First-principles data

- TiSnPtS6 (R3, no. 146), -1.2% biaxial strain in the (0001) plane: LDA energy relative to the unstrained structure 2.487 meV per atom, half-trace of the in-plane stress tensor (compression negative) -1.649 GPa
- In2Al2AsBi3 (P3m1), on the lattice of In2Al2AsSb3: PBEsol+SOC lowest ω_opt(Γ) (< 0 if imaginary) 10.67 cm⁻¹